Within HSEsol, the (10-10) surface of ZrPd4Al3 (R-3m) (5.0 Å film) (remark: doubtful: it includes the strain energy of another functional's geometry) is found to have a surface energy γ of 1.6 J m-2.
Within hybrid DFT (HSE06), a Hf atom occupying a Ta lattice site (site 2 of 3) in ZrTaC2 (P3m1) (1 in 9) is found to have an electronic DOS in a window of about ±0.4 eV centered on the Fermi energy of 0.206 states/eV per atom.